First-principles data

Formula	Symmetry	Case	Functional	Remark	Result
[Zn(C2H3O2)3(H2O)3]⁻ in aqueous solution	-	octahedral, singlet, ligand bound by 3 carboxyl O; ligand, in any protonation state: acetate	B3LYP-D4/C-PCM with no outer waters	-	shortest zinc–carboxyl oxygen bond length 2.075 Å; greatest interatomic distance between zinc and a carboxyl oxygen bonded to it 2.089 Å; length of the shortest Zn–OH₂ bond 2.148 Å; d_max(Zn–OH2) 2.258 Å
bare Cu(111) surface	-	N atom (in C8H24N4Ta; bonded to 2 C and Ta; one of 4 alike) of the adsorbed product of the step Ta(NMe2)5 → Ta(NMe2)4* + NMe2*, at a coverage of 1.14/nm²	PBEsol ΔSCF on r2SCAN+rVV10 geometries	its lab check passed, but had no case like this; the product may have lower forms; the hole is probably overscreened in this small cell	E_B(N 1s) (E_F = 0, calibrated to one experimental line) 399.09 eV
diamond cubic Si	No. 227	defect pair of a vanadium interstitial defect and Au at a substitutional site, charge +1, spin 1/2, about C2v symmetry, nucleus: Si with 4 Si at 2.34 to 2.36 Å, 4.81 Å from the atom with the most spin, mean of 2 alike	DFT-HSE06	the ground state is unsure; may be spin-contaminated; the isotropic part lacks core polarization	smallest-magnitude principal value of the ²⁹Si hyperfine tensor -22.8 MHz; intermediate-magnitude principal value of the ²⁹Si hyperfine tensor -22.9 MHz; silicon-29 hyperfine interaction along the principal axis of strongest coupling -29.1 MHz
an O vacancy in amorphous Ga2O3	-	Fermi level at the conduction band minimum, against ½O2	HSE06 (relaxed in HSE06)	a learned potential made the glass; not checked against measurements	standard deviation of the defect formation energy across sites (q = +2) 0.68 eV
V2AlC	No. 194	Mg on the vanadium site	PBEsol on r2SCAN geometries	not checked against measurements	defect formation energy of dissolved Mg, chemical potentials fixed by bulk Mg and bulk V 2.26 eV
amorphous indium gallium zinc oxide with an atomic ratio of In:Ga:Zn = 1:2:1	-	Ga atom (bonded to 4 O; 3.65 Å from the defect) at an O vacancy (charge 0; the missing O was bonded to 1 In, 1 Ga and 1 Zn; nearest metals Ga at 1.6 Å, Zn at 1.8 Å, In at 2.5 Å, Zn at 3.2 Å and Ga at 3.3 Å)	HSE06 on r2SCAN geometries	such values missed their lab check; a learned potential made the glass	⁷¹Ga C_Q -23.3 MHz
Si40C44H60 model of a-SiC:H at 42 at% H	-	reaction Si-C + HCl → Si-Cl + H-C of one molecule with one Si-C bond, avg. over 3 typical bond sites	PBE0-D3(BJ) on r2SCAN+rVV10 geometries	the same calculation in r2SCAN+rVV10 missed its lab check on reaction energies; the glass is a bond-switching model; many such bonds gave no path	overall reaction energy from the free gas molecule and guest-free glass to the product (negative if downhill) 0.72 eV
zincblende ZnS	No. 216	defect pair of Al on the Zn site and Ag on the Zn site, energetically preferred configuration in each charge state	DD-r2SCAN	not checked against measurements	algebraically smallest eigenvalue of P_ij, the elastic dipole tensor, in the 0 charge state (positive if the crystal expands) 3.6 eV; intermediate principal elastic dipole component, charge 0 (sign convention: positive = expansive) 3.8 eV; largest principal value of the elastic dipole tensor in charge state 0 (positive for lattice expansion) 4.0 eV